Calculated properties

formula; case; functional; remark; overall free-energy barrier ΔG‡ (25 °C, largest climb from the reactants or any earlier minimum) [kJ mol⁻¹]
the aqueous cleavage of the Ge-Si bond of Ge(OH)2F-SiH3 (a cluster model of SiGe) by OH⁻; 3 further explicit waters, etchant at 1 mol/L, an alternative to the lowest path found, associative path; LC-ωPBE-D3(BJ)/SMD//B3LYP-D4; "this method missed its lab check; ωB97M-V's barriers for Ge and SiGe are far above those from measured etch rates"; 126.4